| Compound | System | Theory | Remark | Vacuum level offset ΔE_vac (positive polar face minus negative polar face) [eV] |
|---|---|---|---|---|
| slab model of the orthorhombic Pca21 ZrO2 (011) surface (free-standing, 8 cation layers) | polar along c, peroxide formed by adding 3 O to each face of the 38 Å² cell | PBEsol on r2SCAN+rVV10 geometries | not checked against measurements | -0.95 |
| a free-standing (111) film of 5 cation layers cut from polar orthorhombic (Pca21) HfO2 | polar axis c, with 3 HCl taken up on each face per 45 Å² cell | PBEsol on r2SCAN+rVV10 geometries | not checked against measurements; sensitive to the arrangement of H | -2.09 |